Simulation summary

HSE06 hybrid DFT predicts that an interstitial C defect in the near-interface region of a SiO₂/4H-SiC(11̄00) stack (1.1 Å into the amorphous SiO2 from interface 1, bonded to 1 C + 1 O at charge +2, bonded to 1 O + 2 Si at charge -2) (remark: one site in one model; includes a wider rearrangement of the stack; the defect moves or rebonds away from this site; this method missed its lab check) has a Hubbard U of the defect level, U_eff, with q = +1 as the middle charge state of 0.29 eV and a Hubbard U of the defect level, U_eff, with q = -1 as the middle charge state of 0.95 eV.
HISS gives interstitial oxygen in low-density amorphous InGaZnO₄ (5.53 g/cm³) (at a site where it rests at charge 0 as a peroxide ion, with O bonded to Zn at 2.05 Å, Zn at 2.05 Å, Zn at 2.35 Å, and O bonded to Zn at 2.14 Å, In at 2.20 Å, In at 2.26 Å) (remark: a learned potential made the glass; not checked against measurements, and a related check on crystals missed; a single hole may be bound too weakly; one site in one model) an effective correlation energy U of -0.42 eV.